First-principles data

Compound & Space group & System & Theory & Ionization potential [eV] & observed \\
\hline
gamma-CuMoO4 & P-1 & (01-1) surface, ending in 3 O over 3 Mo, from the bulk band edges & DFT-HSE06 & 8.75 & - \\
C$_{12}$H$_{24}$MgO$_2$ & P$\bar{1}$, no. 2 & (001) slab, top layer H, then H$_2$C, from the bulk band edges & r²SCAN+rVV10 & 3.95 & - \\
orthorhombic ITl & - & (010) slab, top layer Tl, then I, from the bulk band edges & DFT-HSE06 & 5.39 & ITl (Cmcm): ionisation energy = 5.6 eV (photoelectric emission) \\
Co$_4$CuGaS$_8$ & F$\bar{4}$3m, no. 216 & (100) slab, top layer a half-occupied layer of Cu, then 2 S, from the bulk band edges & DFT-HSE06 & 5.89 & - \\
B$_9$MgN & R$\bar{3}$m, no. 166 & (0001) slab, top layer Mg, then 3 B, from the bulk band edges & DFT-HSE06 & 5.59 & - \\
B$_{12}$H$_{12}$Rb$_2$ & Fm$\bar{3}$, no. 202 & (110) slab, top layer H (out of B$_2$H$_3$), then 2 H, B, B$_2$H$_2$ (out of B$_2$H$_3$) and B$_2$H, from the bulk band edges & DFT-r2SCAN & 7.58 & - \\
MnAl2Te4 & I-42m & (101) surface, ending in Te over Al, from the bulk band edges & r²SCAN+rVV10 & 5.78 & - \\
Se$_5$SnSr$_4$ & I4, no. 79 & (100) slab, top layer a half-occupied layer of SnSe, then SrSe, from the bulk band edges & DFT-HSE06 & 4.56 & - \\